TaW(100) surface (space group No. 65), 14.4 Å film
functional: PBEsol
γ_surf: 3.8 J/m^2

PtNiGeSi(100) surface (space group No. 31), 3.5 Å film
functional: PBE
density of electronic states g(E) within roughly 0.2 eV on either side of the Fermi level: 0.570 states/eV per atom

NiMn(101̄0) surface (space group No. 166), 6.3 Å film
functional: PBE
remark: doubtful
workfunction: 4.4 eV

titanium (Ti) (space group No. 225), neutral monovacancy (V_Ti), 27-atom cell
functional: PBEsol
average outward displacement of the defect's nearest neighbors: 0.044 Å
max. displacement of host atoms: 0.044 Å

potassium hexafluorotitanate (K₂TiF₆) (space group No. 164)
functional: GW (G0W0@PBEsol)
theoretical band gap Eg: 8.8 eV

1T-hafnium disulfide (space group No. 164), ultrathin sheet, 3 layers
functional: PBEsol
directional harmonic mean hole mass ⟨1/mh*⟩⁻¹: 0.241 m₀

In₆PAs₅ (space group No. 3), silicon substituting for arsenic (Si_As) (site 3 of 3), 1 in 10
functional: LDA
energy of substitution: 1.4 eV

Ta₆NbRu₅Cu₂ (space group No. 6), neutral antisite ruthenium on the copper sublattice (Ru_Cu) (13-fold site), 28-atom cell, from the pure elements
functional: PBEsol
E_f: -0.9 eV